DFT results

- Bi3OS2I3 (P31m, #157): r2SCAN+rVV10 crystal density 6.42 g/cm3, energy relative to competing phases 155 meV atom⁻¹, cohesive energy 2.85 eV/atom
- ordered Ni3CuGe3.5Si0.5 (Pm, #6): r2SCAN+rVV10 crystal density 7.85 g/cm3, cohesive energy 4.62 eV/atom, DOS(EF) 0.337 per eV per atom
- Cu4CrSe5 (P3m1): r2SCAN+rVV10 crystal density 5.98 g/cm3, energy relative to competing phases 52 meV atom⁻¹, cohesive energy 3.70 eV/atom, DOS(EF) 0.52 per eV per atom
- BePtSe3 (Pm, #6): r2SCAN+rVV10 crystal density 6.50 g/cm3, energy relative to competing phases 191 meV atom⁻¹, cohesive energy 4.07 eV/atom